clean tungsten (110) surface, Mo(CO)6 adsorbed on a full inhibitor layer of methanethiol (bound by MeSH → CH3S* + ½ H2; 8.1 per nm²), less one molecule per cell,, cell footprint 1.48 nm² by r2SCAN+rVV10 (remark: the reference layer relaxed to a lower form) => shortest distance from the molecule's O to an inhibitor's H 2.57 angstrom, vertical distance of the precursor's Mo above the undisturbed layer's highest heavy atom 3.9 angstrom, net Bader charge of the adsorbed molecule -0.10 e
bare TiN(100), Mo(CO)6 adsorbed on a full inhibitor layer of 1-hexyne (bound by BuCCH → C6H9* + ½ H2; 5.6 per nm²), 1.78 nm² cell by r2SCAN+rVV10 (remark: its electronic state is in doubt) => shortest distance from the molecule's O to an inhibitor's H 2.73 angstrom, vertical distance of the precursor's Mo above the undisturbed layer's highest heavy atom 3.6 angstrom, net Bader charge of the adsorbed molecule -0.02 e
bare Ru(0001), RuO4 adsorbed on a full inhibitor layer of ethanol (bound by EtOH → C2H5O* + ½ H2; 5.7 per nm²), 1.57 nm² cell by r2SCAN+rVV10 (remark: the adsorbed precursor is ionized, so this holds only at about one per cell) => shortest distance from the molecule's O to an inhibitor's H 2.16 angstrom, vertical distance of the precursor's Ru above the undisturbed layer's highest heavy atom 1.3 angstrom, net Bader charge of the adsorbed molecule -0.64 e
clean rhodium (111) surface, tricarbonyl(trimethylenemethane)ruthenium adsorbed on a full inhibitor layer of aniline (bound by aniline → C6H6N* + ½ H2; 3.0 per nm²), cell footprint 0.99 nm² by r2SCAN+rVV10 (remark: r2SCAN+rVV10's magnetism here may be an artefact) => shortest distance from the molecule's O to an inhibitor's H 2.46 angstrom, vertical distance of the precursor's Ru above the undisturbed layer's highest heavy atom 0.6 angstrom, net Bader charge of the adsorbed molecule -0.03 e
amorphous SiO₂ surface with an OH density of 4.1 nm⁻², tricarbonyl(trimethylenemethane)ruthenium adsorbed on a full inhibitor layer of phenol (bound by phenol + OH* → C6H5O* + H2O; 4.1 per nm²), less one molecule per cell,, cell footprint 1.45 nm² by r2SCAN+rVV10 (remark: one patch of a glass that a learned potential made; the slab has a lower form) => shortest distance from the molecule's O to an inhibitor's H 2.57 angstrom, vertical distance of the precursor's Ru above the undisturbed layer's highest heavy atom 0.6 angstrom, net Bader charge of the adsorbed molecule 0.00 e
Mo(110), with half a layer of O in threefold hollows (2×1), tricarbonyl(trimethylenemethane)ruthenium adsorbed on a full inhibitor layer of aniline (bound by aniline → C6H6N* + ½ H2; 3.9 per nm²), 1.82 nm² cell by r2SCAN+rVV10 => shortest distance from the molecule's O to an inhibitor's H 2.32 angstrom, vertical distance of the precursor's Ru above the undisturbed layer's highest heavy atom 2.4 angstrom